With HSE06, we obtain for hexagonal CaLiP (No. 194) (at the lattice parameters of SrLiP) a calculated lowest direct band-gap energy E_dir of 2.248 eV.

With PET-OMat-S (machine-learned potential), we obtain for orthorhombic Mg3Pt3Al2 (No. 71) a bulk modulus of 97 GPa.

With PBEsol+DMFT, we obtain for tetragonal AgCu2Cl4 (No. 111) (at 4 GPa) a maximum PM-phase persistent d-shell moment of 0.007 μB, a largest instantaneous d-electron local moment of 0.169 μB and a ratio of the quasiparticle effective mass to the band mass of 1.000.

With BEEF-vdW, we obtain for orthorhombic Cr2NiSn3 (No. 65) a calculated bandgap energy of 0.00 eV.

Calculations on monoclinic FeAg2ZnO4 (No. 10) (parallel spin alignment) with PBEsol yield an average volume per atom of 11.6 Å^3/atom.

With LDA, we obtain for trigonal HfNbS4 (No. 164) a density of states within about 0.4 eV of the Fermi energy of 0.366 states/eV per atom.

With LAK, we obtain for tetragonal TaMoN (No. 129) a density of states within about 0.2 eV of the Fermi energy of 0.258 states/eV per atom.

With PBEsol, we obtain for tetragonal Fe5Al4Si (No. 123) a formation energy of -0.43 eV atom⁻¹.